Calculated properties

Si<sub>3</sub>As<sub>3</sub>N(0001) slab (P6<sub>3</sub>/m, hexagonal), slab thickness = 9.6 Å | DFT-PBEsol | electron affinity (EA) 4.08 eV